DFT results

At the r2SCAN+D3(BJ) level, CaClI (C2/m) (+1.5% uniaxial strain along [001]) shows a calculated E_gap of 4.6 eV.
At the PET-OMat-S (machine-learned potential) level, NbVAu2 (P4/mmm) (+1.5% biaxial strain in the (110) plane) (remark: without LO-TO splitting) shows a top zone-centre optical mode of 183 cm-1.
At the r2SCAN+D3(BJ) level, Al4Se3S3 (Cm) (-1% uniaxial strain along [001]) shows an average volume per atom of 21 Å³ per atom.
According to r2SCAN meta-GGA, CaCo2GeP (I4mm) (on the lattice of SrCo2GeP) has a 300 K lattice-scattering resistivity in the basal plane of 30.55 uOhm cm, a ρph(300 K) along c of 40.10 uOhm cm, a total EPC strength λ of 0.341 and an electron mean free path (EMFP) at 300 K of 5.771 nm.
According to mBEEF, In (Pm-3n) has a DOS within ~0.2 eV of EF of 0.451 states/eV per atom.
At the r2SCAN meta-GGA level, KLiZnTe2 (I-4m2) shows a formation energy from the elements of -1.0 eV per atom.
At the r2SCAN+D3(BJ) level, CsRb2LiF4 (Imm2) shows a wavenumber of the lowest-lying optical phonon at the Brillouin zone centre (negative if imaginary) of 45.19 cm-1, an average ε∞ of 2.144 and a static refractive index n(0) averaged over directions of 1.464.
According to r2SCAN meta-GGA, WMo2 (P-1) (+1.5% biaxial strain in the (010) plane) has an average volume per atom of 16 Å³ per atom.
According to r2SCAN+SOC, Zr3Pd4As4 (I-42m) has an average volume per atom of 20 Å³ per atom.
At the SCAN0 level, AlBPSb (P3m1) (-1% biaxial strain in the (0001) plane) shows a calculated lowest direct bandgap of 2.818 eV.
At the HSE06 hybrid DFT level, FeGaSn (F-43m) (remark: not the ground state; doubtful) shows an average volume per atom of 17 Å³ per atom.
At the DFT (PBEsol) level, TiNb2C2 (Immm) shows a longitudinal sound velocity vl (polycrystalline) of 7.473 km s⁻¹, a polycrystalline transverse sound velocity of 4.242 km s⁻¹ and a θD from the mean sound velocity of 603.2 K.